First-principles data

| crystal | case | functional | remark | minimum log10 ratio of the uptake rate on Cu(111) to that on SiO2 at 150 °C | minimum log10 ratio of the uptake rate on Cu(111) to that on SiO2 at 250 °C | minimum log10 ratio of the uptake rate on Cu(111) to that on SiO2 at 350 °C | upper end of the range of log10(rate on Cu(111) / rate on SiO2) for uptake at 150 °C | upper end of the range of log10(rate on Cu(111) / rate on SiO2) for uptake at 250 °C | upper end of the range of log10(rate on Cu(111) / rate on SiO2) for uptake at 350 °C |
|---|---|---|---|---|---|---|---|---|---|
| clean Cu(111) surface versus an a-SiO2 surface with 4.1 OH groups per nm² | initial uptake of bis(cyclopentadienyl)dimethylhafnium with no inhibitor, P_prec = 10 Pa | transition-state theory on rev-vdW-DF2//r2SCAN+rVV10 (no better than guessing on published processes) | this method missed its lab check on sticking probabilities; first steps on ideal surfaces, not a film's selectivity; one patch of a glass that a learned potential made; the limits are for a further step that takes 1 s or no time; the slab has a lower form; this approach missed its lab check on selectivity; uptake on Cu(111) may be too high | -12.9 | -11.8 | -10.4 | -7.3 | -7.0 | -6.4 |